First-principles data

Compound; Space group; Case; experimental value; Functional; Remark; Result
Cd3STe2; Imm2; -; -; LDA; doubtful: it includes the strain energy of another functional's geometry; formation energy from the elements -0.43 eV atom⁻¹
Zn2Hg4STe5; P3m1, No. 156; -; -; r²SCAN; -; "D_calc 7.050 g/cc; avg. NN distance rNN 2.676 Å; unit-cell edge length a 4.459 Å; cell length c 21.93 Å; mean Zn-site bond distance (CN = 4) 2.647 Å"
RhCu2In; P4/mmm, No. 123; +2.4% uniaxial strain along [001]; -; r²SCAN; -; lowest q = 0 optical phonon frequency ν_opt (minus sign if imaginary) 115.8 1/cm
Rb2YScSe4; P2/m, No. 10; -; -; vdW-DF2; -; formation energy from the elements -1.77 eV atom⁻¹
LiZn2GaSe4; I-42m, No. 121; -; -; vdW-DF2; -; formation energy from the elements -0.86 eV atom⁻¹
ZnScTlSSe3; P1, No. 1; -; -; r2SCANh; -; calculated smallest valence-to-conduction band gap at the same k-point 2.242 eV
Te2Se; R3m; at 1.5 GPa; -; r2SCAN+D3(BJ); -; volumetric change -4.662 %
Na2SrSbH; P4/mmm, No. 123; -; -; LDA; -; atomic volume 22.4 Å^3/atom
MgZnGe2P4; I-4; on the lattice of MgCdGe2P4; -; PBEsol; -; lowest q = 0 optical phonon frequency ν_opt (minus sign if imaginary) 97.05 1/cm
Cd6SeTe5; R3; -; -; MACE-MPA-0+D3(BJ) (machine-learned potential); -; atomic volume 34.0 Å^3/atom
GaIn4AsN4; Cm, No. 8; -; -; HSE06; -; calculated energy band gap 0.00 eV
Mo; Im-3m; -; electron–phonon coupling constant = 0.41 (bcc); r²SCAN; -; "electron-phonon coupling parameter 0.420; electronic mean free path ℓ at 300 K 13.23 nm"